Q: What does ωB97M-V//r2SCAN+rVV10 with a CCSD(T) cluster correction give for the etch step (*O)2(*S)SiF + HF(g) + NH3(g) → (*O)(*S)SiF2 + *OH + NH3(g) (HF breaking the Si-O back bond, with NH3 as the proton's relay; S in place of one of the site's O neighbours) on silanol-terminated alpha-cristobalite SiO₂ (101) surface, 4.9 OH nm⁻², all single silanols (1.63 nm² surface cell) (remark: r2SCAN+rVV10 missed its lab check on barriers; a higher saddle may lie on the way; the saddle covers only a later part of the step)?
A: The intrinsic activation energy (relative to the adsorbed reactant) is 1.11 eV and the energy of the transition state relative to the isolated reactants is -0.31 eV.

Task: estimate the r2SCAN+rVV10 result for the etch step (*Ge)GeCl3 + HCl(g) → *GeH + GeCl4(g) (HCl breaking the last Ge-Ge back bond; once the site has reacted with 2 Cl2) on (100) surface of Si₀.₅Ge₀.₅ in the 2×1 reconstruction with one Cl at each end of every dimer (at the Ge initially coordinated to three Cl (2.17, 2.17, 2.18 Å) and one Ge (2.57 Å), cleavage of its 2.57 Å bond, 1.22 nm² surface cell) (remark: this method missed its lab check on barriers; includes the strain of a crowded layer; one random arrangement of the alloy).
Answer: energy barrier from the adsorbed reactants to the transition state 0.64 eV, E(TS) − E(separated reactants) 0.43 eV and overall E_a (max. rise from any state to a later one, incl. desorption) 0.64 eV

Task: estimate the r2SCAN+rVV10 result for the etch step H2O2(g) → H2O (near the surface, with no covalent bond to it) + O (on the site's own Si and its neighbour Si), with the surface's Si-Si (the named bond) parted (the first reaction of H2O2 near the Si-Si chain bond of (*Si)(*SiH)2SiF) on H-terminated Si(110) (one H per surface Si atom) (1.25 nm² surface cell) (remark: this method missed its lab check on barriers; another bond may react more easily).
Answer: energy barrier from the adsorbed reactants to the transition state 0.59 eV, E(TS) − E(separated reactants) 0.28 eV, backward barrier 5.41 eV and overall forward barrier (maximum energy rise between any two states in reaction order) 0.59 eV

Q: What does HSE06-D3(BJ)//r2SCAN+rVV10 give for the etch step (*Ge)SiH2Cl + HCl(g) → *GeH + SiH2Cl2(g) (HCl breaking the last Si-Ge back bond) on H-terminated Ge(111) (one H per surface Ge atom) (1.25 nm² surface cell) (remark: r2SCAN+rVV10 missed its lab check on barriers)?
A: The energy barrier from the adsorbed reactants to the transition state is 1.52 eV, the E(TS) − E(separated reactants) is 1.28 eV and the E(TS) − E(adsorbed products) is 1.91 eV.